BiInTe (R-3m) by r2SCAN+rVV10 → volume per atom 35.8 Å3/atom
orthorhombic perovskite YScO<sub>3</sub> by G₀W₀@r2SCAN, before the exciton → computed fundamental gap from G0W0 without electron–hole interaction 7.12 eV
SrV3O7 (Pmmn) by r2SCAN+U → bulk modulus 53 GPa
KLiZnS<sub>2</sub> (I-4m2) by r2SCAN meta-GGA → modulus of elasticity in shear 19 GPa, elastic modulus 47 GPa
NaLaO<sub>2</sub> (R-3m) by HSE06 hybrid DFT → computed E<sub>g</sub> 5.41 eV
Bi<sub>2</sub>(SeO<sub>3</sub>)<sub>2</sub>(SeO<sub>4</sub>) (C2/c) by HSE06 hybrid DFT → net magnetization 0.00 μB per atom
ordered BeGe<sub>0.5</sub>Si<sub>0.5</sub>N<sub>2</sub> (I-4) by r2SCAN meta-GGA → density ρ 4.15 g/cm^3, E<sub>compound</sub> − E<sub>competing</sub> phases 7 meV per atom, cohesive energy E<sub>c</sub> 5.49 eV per atom
CaAl<sub>2</sub>O<sub>4</sub> (P2<sub>1</sub>/m), (001) surface by r2SCAN meta-GGA → surface formation energy 1.29 J/m^2
B31 RhGe by DFT (PBEsol) → modulus of elasticity in shear 63 GPa, elastic modulus 170 GPa
Ag<sub>2</sub>CuPSe<sub>4</sub> (I-4) by HSE06 hybrid DFT → computed E<sub>g</sub> 1.28 eV
MgCoGa (Cmcm), (021) surface by r2SCAN meta-GGA → work function Φ 3.81 eV
YAgHg<sub>2</sub>F<sub>8</sub> (I422) by r2SCAN meta-GGA → net magnetization 0.00 μB per atom